DFT results

crystal; symmetry; case; theory; remark; energy relative to the Imm2 order [meV/atom]
HfZrTiN3; C2/c; -; optB86b-vdW; doubtful: it includes the strain energy of another functional's geometry; -0.519
Ga2AlAs3; Cc; -; DFT-LDA; doubtful: it includes the strain energy of another functional's geometry; 0.026
Sn3SSeTe; C2; C2 order with 57% unlike pairs; PET-OMat-S (machine-learned potential); -; -5.676
SnSi2Ge3; Cc; -; GGA-PBE; -; -2.761
ScInGaN3; C2/m; -; PBEsol0; doubtful: it includes the strain energy of another functional's geometry; -8.160
Hf2ZrCN2; C2/m; Immm order; PET-OMat-S (machine-learned potential); -; 1.446
SbNbCl4I4; Cmmm; -; rev-vdW-DF2; doubtful: the cells may differ in a second way, such as a distortion that only some of them made, so their differences needn't come from the stated change; 0.390
Ga2AlP3; Cc; -; DFT-LDA; doubtful: it includes the strain energy of another functional's geometry; -0.011
MgZn2S3; Cm; ordered Cm structure; HSEsol; doubtful: it includes the strain energy of another functional's geometry; 3.472
In2GaP3; Cm; ordered Cm structure; GGA-PBE; doubtful: it includes the strain energy of another functional's geometry; 7.622
In2GaAs3; Cc; -; GGA-PBE; -; -2.128
In3AsSb2; Cm; P1 order with 50% unlike pairs; DFT-LDA; doubtful: it includes the strain energy of another functional's geometry; 4.957
BaPbTiSnO6; Aem2; -; GGA-PBE; -; 1.628
ordered ZnS0.4Se0.2Te0.4; F222; -; Stillinger-Weber (force field); -; 0.992
ordered Ba0.5Sr0.5TiO3; Amm2; -; GGA-PBEsol; doubtful: it includes the strain energy of another functional's geometry; -6.096
Al3AsSb2; Cc; -; GGA-PBE; doubtful: it includes the strain energy of another functional's geometry; -2.242